Within PBEsol on HSE06 geometries, Mg replacing Al (Mg_Al) in wurtzite AlN (charge 0, spin 1/2, about C3v symmetry, nucleus: Al with 4 N at 1.89 to 1.90 Å, 4.24 Å from the atom with the most spin, mean of 6 alike) (remark: the isotropic part lacks core polarization) is found to have an isotropic component of the aluminum-27 hyperfine interaction of -1.54 MHz and a ²⁷Al anisotropic hyperfine constant b (A∥ = a + 2b) of 0.45 MHz.

Vacancy-assisted Ag migration in Ta2C [P-3m1] (replacing tantalum, with a tantalum-site vacancy as its partner) was studied in PBEsol on r2SCAN geometries (remark: not checked against measurements), where its solute–vacancy binding energy (positive = attractive) equals 0.97 eV.

Within PBE0-D3(BJ)//ωB97X-D3(BJ), gaseous Al(NEtMe)2 (name: bis(ethylmethylamido)aluminium) (remark: not checked against measurements) is found to have a vertical ionization potential of 7.12 eV, an adiabatic ionisation energy of 5.65 eV, an EA_v of 0.65 eV, an adiabatic electron affinity of 1.11 eV and an anion VDE of 1.43 eV.

decomposition of adsorbed CCHNCC to adsorbed CCHNC and adsorbed atomic carbon on the Ni(111) surface was studied in harmonic transition-state theory on r2SCAN+rVV10//rev-vdW-DF2 (remark: the same calculation in rev-vdW-DF2 missed its lab check on barriers), where its log10 of the forward rate constant in s⁻¹ at 200 °C equals -1.5, its log10 of the forward rate constant in s⁻¹ at 300 °C equals 1.0, its log10 of the forward rate constant in s⁻¹ at 400 °C equals 2.7 and its log10 of the reverse reaction rate per site in s⁻¹ at unit coverages and 300 °C equals 5.0.

Within HSE06 on r2SCAN geometries, an H atom (neighbours Ga at 1.53 Å (which has 3 O), Ga at 2.08 Å (5 O); nearest O at 2.26 and 2.42 Å) at interstitial H (charge -1; as H on metal; nearest metals Ga at 1.5 Å, Ga at 2.1 Å, In at 2.8 Å, Ga at 2.8 Å and In at 2.9 Å) in In-Ga-O in the amorphous phase (In:Ga at. ratio 1:2) (remark: such values missed their lab check, which had only other elements; a learned potential made the glass; usually not the lowest form at this charge) is found to have a ²H quadrupolar coupling constant (C_Q) of 0.090 MHz and an electric-field-gradient (EFG) asymmetry η of 0.16.

Within LAK on r2SCAN geometries, a Zn atom (bonded to 4 O; 2.27 Å from the defect) at an O vacancy (charge +2; the missing O was bonded to 2 In and 1 Zn; nearest metals In at 2.2 Å, Zn at 2.3 Å, In at 2.4 Å, Ga at 3.2 Å and In at 3.5 Å) in a-InGaZnO4 at a low density of 4.75 g/cm³ (remark: such values missed their lab check; a learned potential made the glass; includes a lasting rearrangement of the glass) is found to have a ⁶⁷Zn quadrupolar coupling constant C_Q of 42.7 MHz.

Within PBE0-D3(BJ)//ωB97X-D3(BJ), the gas-phase EI fragmentation SO2Cl + e⁻ → [SOCl]⁺ + O + 2e⁻ (remark: not checked against measurements) is found to have a thermodynamic energy threshold E_thr at 0 K of 13.28 eV.

One HCl molecule in CH2-bridged OSG (SiCOH) with CH2 at 25% of the bridging sites (modeled as Si32C16O48H32) (at the bottleneck of one simulation cell, within a ring of 9 Si, 3 C and 6 O, centered 2.11 Å from the nearest atom of the unperturbed glass, shortest contact H···O 1.87 Å) was studied in r2SCAN+rVV10 (remark: not checked against measurements; the glass is a bond-switching model; the top is approximate, as no saddle converged), where its ETS − E_gas for permeation (TS: highest point of the easiest path through the glass, gas: free-gas reference state) equals 0.63 eV, its overall diffusion barrier along the optimal minimum-energy path (MEP) through the glass, referenced to the lowest-energy site equals 1.10 eV and its permeation-barrier zero-point correction ΔE_ZPE equals 0.06 eV.

Within a mean-field microkinetic model on RPBE//rev-vdW-DF2 (worse than guessing on published processes), thermal atomic layer deposition of Mo on Mo(110) using MoCl4, O2 and H2, pulsed in that order (doses: 10 Pa for 2 s then 100 Pa for 10 s then 100 Pa for 10 s, with 5 s purges) (remark: this model missed its lab check; saturation is unsure, as dense layers rebuild the surface; no growth of Mo, with solid Mo4O11 favoured; that may be false, as this functional puts deposition too far uphill) is found to have a net growth per cycle (GPC) of Mo at 100 °C of 0.00 atoms/nm² and a net growth per cycle (GPC) of Mo at 200 °C of 0.00 atoms/nm².

gaseous Mn(SiCl3)(CO)5 (from the crystal with space group P21/c, 8 formula units per primitive cell) was studied in rev-vdW-DF2, where its electric dipole moment equals 2.65 D, its mean Mn–C bond distance equals 1.839 Å and its mean Mn–Si bond distance equals 2.404 Å.

Within ωB97M-V//ωB97X-D3(BJ), the gas-phase dissociation BMe(NMe2)⁺ → BMe + NMe2⁺ (remark: not checked against measurements; a ground state's spin is unsure; the ion is taken intact, though it has a lower isomer) is found to have a dissociation energy at 0 K of 7.31 eV.

The vacancy–C complex (V_Si–C_Si) in c-Si (μ_tot(q = 0) = 0 μB, μ_tot(q = -1) = 1 μB) was studied in DFT (r2SCAN) (remark: the spin is unsure; may be a broken-symmetry spin state; such energies were too low in their lab check), where its Eem for electron capture at q = 0 (vertical, if radiative) equals 0.28 eV, its vertical optical ionization energy, electron to the conduction band, initial charge state -1 equals 0.44 eV, its vertical luminescence energy for valence-band hole capture, initial defect charge -1 equals 0.34 eV and its vertical photoionisation energy for hole release from charge state 0 equals 0.50 eV.